Calculated properties

Formula; System; Theory; Remark; Result
neutral Al–N bond hydrolysis in AlCl2(H2O)–NHAl(OH)2(H2O) (AlN cluster model) in water; pure-water hydrolysis, 3 explicit water molecules added; LC-ωPBE-D3(BJ)/SMD//B3LYP-D4; "this method missed its lab check; the change with temperature is unreliable; the metal has fewer neighbors than in many solids, so may react far more easily than its film; the metal may hold too few waters; ωB97M-V's barriers on metals are below measured ones; forms with a further bridge, which can be much lower, were left out"; "log10 of the Eyring rate per bond in s⁻¹ (80 °C, in pure water) 3.1; log10 of the Eyring rate per bond in s⁻¹ (160 °C, in pure water) 4.3"
the aqueous cleavage of the Ge-Si bond of Ge(SiH3)(OH)2-SiH3 (a cluster model of SiGe) by water; 4 further explicit waters, in pure water, associative path; ωB97M-V/C-PCM//B3LYP-D4; "this method missed its lab check; the change with temperature is unreliable; ωB97M-V's barriers for Ge and SiGe are far above those from measured etch rates"; "log10 of the Eyring rate per bond in s⁻¹ (80 °C, in pure water) -12.9; log10 of the Eyring rate per bond in s⁻¹ (160 °C, in pure water) -10.0"
the aqueous cleavage of the Si-Si bond of SiF3-SiH2OH (a cluster model of silicon) by HF2⁻; 3 further explicit waters, etchant at 1 mol/L, associative path; LC-ωPBE-D3(BJ)/SMD//B3LYP-D4; "this method missed its lab check; the change with temperature is unreliable"; log10 of the Eyring rate per bond in s⁻¹ (80 °C, 1 mol/L of etchant) 1.4
aqueous oxidation of the Si-B bond of SiH2(OH)-BH3⁻ (a cluster model of boron-doped silicon) by ClO⁻; 3 additional explicit water molecules, 1 M etchant, single-step oxidation; LC-ωPBE-D3(BJ)/SMD//B3LYP-D4; "this method missed its lab check; the change with temperature is unreliable; continuum solvation is poor at so high a charge; only the oxidant's O transfer was searched, and its Cl transfer may be much faster"; log10 of the Eyring rate per bond in s⁻¹ (80 °C, 1 mol/L of etchant) -3.4
the aqueous cleavage of the Si-Si bond of Si(OH)F-Si on an edge of a ten-atom cage cut from silicon and capped with H, as on a (100) face (a cluster model of silicon) by acid hydrolysis with H3O⁺; 3 further explicit waters, etchant at 1 mol/L, associative path; r²SCAN-D4/SMD//B3LYP-D4; "this method missed its lab check; the change with temperature is unreliable; probably too high, as the hydronium must stay beside the bond"; "log10 of the Eyring rate per bond in s⁻¹ (80 °C, 1 mol/L of etchant) -6.3; log10 of the Eyring rate per bond in s⁻¹ (160 °C, 1 mol/L of etchant) -4.8"
neutral Sc–O bond hydrolysis in Sc(OH)2(H2O)–OSc(OH)2(H2O) (Sc2O3 cluster model) in water; pure-water hydrolysis, 3 explicit water molecules added; LC-ωPBE-D3(BJ)/SMD//B3LYP-D4; "this method missed its lab check; the change with temperature is unreliable; the metal has fewer neighbors than in many solids, so may react far more easily than its film; the metal may hold too few waters; ωB97M-V's barriers on metals are below measured ones; forms with a further bridge, which can be much lower, were left out"; "log10 of the Eyring rate per bond in s⁻¹ (80 °C, in pure water) 7.6; log10 of the Eyring rate per bond in s⁻¹ (160 °C, in pure water) 8.4"
oxidation of the Si-Si bond in the silicon cluster model Si(SiH3)(OH)2-SiH3 by H2O2 in aqueous solution; 6 extra explicit H2O, [etchant] = 1 M, multistep oxidation pathway; r²SCAN-D4/SMD//B3LYP-D4; "this method missed its lab check; the change with temperature is unreliable"; log10 of the Eyring rate per bond in s⁻¹ (80 °C, 1 mol/L of etchant) 3.2
reaction of the OH⁻ anion with Si(OH)3–OSiH3 (model compound for SiO2) that cleaves the Si–O linkage in water; 6 added explicit waters, c(etchant) = 1 mol/L, along the associative path; r²SCAN-D4/SMD//B3LYP-D4; "this method missed its lab check; the change with temperature is unreliable"; log10 of the Eyring rate per bond in s⁻¹ (80 °C, 1 mol/L of etchant) 4.4
aqueous cleavage of the Si-N bond of SiCl(OH)2-NHSiH3 (a cluster model of nitride with leftover Cl) by F⁻; 3 added explicit waters, c(etchant) = 1 mol/L, along the associative path; LC-ωPBE-D3(BJ)/SMD//B3LYP-D4; "this method missed its lab check; the change with temperature is unreliable; ωB97M-V's Si-N barriers are far below those from measured etch rates"; log10 of the Eyring rate per bond in s⁻¹ (80 °C, 1 mol/L of etchant) 0.2
HF2⁻-mediated Si–O bond scission in aqueous SiF3-OHf(OH)3 (a molecular model of hafnium silicate); 3 added explicit waters, c(etchant) = 1 mol/L, along the associative path; PBE0-D3(BJ)/SMD//B3LYP-D4; "this method missed its lab check; the change with temperature is unreliable; the metal has fewer neighbors than in many solids, so may react far more easily than its film; the metal may hold too few waters; forms with a further bridge, which can be much lower, were left out"; log10 of the Eyring rate per bond in s⁻¹ (80 °C, 1 mol/L of etchant) 5.4
the aqueous oxidation of the Si-Ge bond of SiH2(GeH3)-GeH3 (a cluster model of SiGe) by HO2⁻; 2 further explicit waters, etchant at 1 mol/L, multistep oxidation; PBE0-D3(BJ)/SMD//B3LYP-D4; "this method missed its lab check; the change with temperature is unreliable; ωB97M-V's barriers for Ge and SiGe are far above those from measured etch rates"; log10 of the Eyring rate per bond in s⁻¹ (80 °C, 1 mol/L of etchant) 4.5
cleavage of the Ge-H bond of GeH(SiH3)2-H (a cluster model of SiGe) by OH⁻ with N(CH3)4⁺ in aqueous solution; direct reaction with 1 M pre-associated etchant without forming an adduct, 3 extra explicit solvent waters; r²SCAN-D4/SMD//B3LYP-D4; "this method missed its lab check; the change with temperature is unreliable; rough, as its top isn't a saddle; ωB97M-V's barriers for Ge and SiGe are far above those from measured etch rates"; log10 of the Eyring rate per bond in s⁻¹ (80 °C, 1 mol/L of preassociated etchant) -8.1
aqueous oxidation of the Si-Si bond of SiF3-SiH2PH2 (a cluster model of phosphorus-doped silicon) by HO2⁻; 3 extra explicit H2O, [etchant] = 1 M, multistep oxidation pathway; DLPNO-CCSD(T)/CBS//B3LYP-D4 plus ωB97M-V/SMD solvation; "this method missed its lab check; the change with temperature is unreliable"; log10 of the Eyring rate per bond in s⁻¹ (80 °C, 1 mol/L of etchant) 8.7
the aqueous cleavage of the Si-Ge bond of Si(GeH3)(OH)F-GeH3 (a cluster model of SiGe) by OH⁻; 3 further explicit waters, etchant at 1 mol/L, associative path; PBE0-D3(BJ)/SMD//B3LYP-D4; "this method missed its lab check; the change with temperature is unreliable; ωB97M-V's barriers for Ge and SiGe are far above those from measured etch rates"; log10 of the Eyring rate per bond in s⁻¹ (80 °C, 1 mol/L of etchant) 6.3
the aqueous cleavage of the Si-O bond of Si(OH)3-OSi(OH)3 (a cluster model of SiO2) by HF; 2 further explicit waters, etchant at 1 mol/L, associative path; PBE0-D3(BJ)/SMD//B3LYP-D4; "this method missed its lab check; the change with temperature is unreliable"; log10 of the Eyring rate per bond in s⁻¹ (80 °C, 1 mol/L of etchant) 2.7
the aqueous cleavage of the Si-N bond of SiF3-N(SiH3)2 (a cluster model of silicon nitride) by F⁻; 6 further explicit waters, etchant at 1 mol/L, associative path; PBE0-D3(BJ)/SMD//B3LYP-D4; "this method missed its lab check; the change with temperature is unreliable; ωB97M-V's Si-N barriers are far below those from measured etch rates"; log10 of the Eyring rate per bond in s⁻¹ (80 °C, 1 mol/L of etchant) 6.4
NH4⁺-assisted wet-etch step in which water cleaves the Si-O bond of Si(OSiH3)3-OH, a cluster representing SiO2; 3 added explicit waters, c(etchant) = 1 mol/L, along the associative path; LC-ωPBE-D3(BJ)/SMD//B3LYP-D4; "this method missed its lab check; the change with temperature is unreliable"; log10 of the Eyring rate per bond in s⁻¹ (80 °C, 1 mol/L of etchant) -2.2
the aqueous cleavage of the Si-N bond of Si(OH)3-N(CH3)SiH3 (a cluster model of SiCN) by acid hydrolysis with H3O⁺; 3 further explicit waters, etchant at 1 mol/L, associative path; ωB97M-V/C-PCM//B3LYP-D4; "this method missed its lab check; the change with temperature is unreliable; ωB97M-V's Si-N barriers are far below those from measured etch rates"; "log10 of the Eyring rate per bond in s⁻¹ (80 °C, 1 mol/L of etchant) 6.8; log10 of the Eyring rate per bond in s⁻¹ (160 °C, 1 mol/L of etchant) 6.1"
aqueous-phase Si–H scission of SiH2(OH)-H by the OH⁻ ion; 3 added explicit waters, c(etchant) = 1 mol/L, along the associative path; DLPNO-CCSD(T)/CBS//B3LYP-D4 plus ωB97M-V/SMD solvation; "this method missed its lab check; the change with temperature is unreliable"; log10 of the Eyring rate per bond in s⁻¹ (80 °C, 1 mol/L of etchant) 3.0
OH⁻-induced Si–C bond scission in Si(OH)3–CH3 (low-k OSG cluster model) in aqueous solution; 1 further explicit water, etchant at 1 mol/L, associative path; PBE0-D3(BJ)/SMD//B3LYP-D4; "this method missed its lab check; the change with temperature is unreliable; B3LYP-D4 and ωB97M-V disagree, so the saddle may be misplaced; with so few waters the barrier may be far off"; log10 of the Eyring rate per bond in s⁻¹ (80 °C, 1 mol/L of etchant) -4.5
the aqueous cleavage of the Si-O bond of Si(CH3)(OH)2-OH (a cluster model of a low-k organosilicate) by water (helped by H3PO4); 3 further explicit waters, etchant at 1 mol/L, associative path; LC-ωPBE-D3(BJ)/SMD//B3LYP-D4; "this method missed its lab check; the change with temperature is unreliable"; "log10 of the Eyring rate per bond in s⁻¹ (80 °C, 1 mol/L of etchant) -0.9; log10 of the Eyring rate per bond in s⁻¹ (160 °C, 1 mol/L of etchant) -0.4"
aqueous-phase reaction of F⁻/NH4⁺ with the low-k OSG model cluster Si(CH3)(OH)2–OSi(OH)3 that breaks the Si–O bond; 3 extra explicit H2O, [preassociated etchant] = 1 M, associative mechanism; ωB97M-V/C-PCM//B3LYP-D4; "this method missed its lab check; the change with temperature is unreliable"; log10 of the Eyring rate per bond in s⁻¹ (80 °C, 1 mol/L of preassociated etchant) 2.5
the aqueous cleavage of the Si-O bond of Si(OSiH3)F2-OSiH3 (a cluster model of SiO2) by OH⁻; 2 further explicit waters, etchant at 1 mol/L, associative path; PBE0-D3(BJ)/SMD//B3LYP-D4; "this method missed its lab check; the change with temperature is unreliable"; log10 of the Eyring rate per bond in s⁻¹ (80 °C, 1 mol/L of etchant) 4.5
the aqueous cleavage of the Sc-O bond of ScF2(H2O)-OSc(OH)2(H2O) (a cluster model of Sc2O3) by OH⁻; 3 further explicit waters, etchant at 1 mol/L, hydrolysis; PBE0-D3(BJ)/SMD//B3LYP-D4; "this method missed its lab check; the change with temperature is unreliable; the metal has fewer neighbors than in many solids, so may react far more easily than its film; the metal may hold too few waters; ωB97M-V's barriers on metals are below measured ones; forms with a further bridge, which can be much lower, were left out"; log10 of the Eyring rate per bond in s⁻¹ (80 °C, 1 mol/L of etchant) 6.9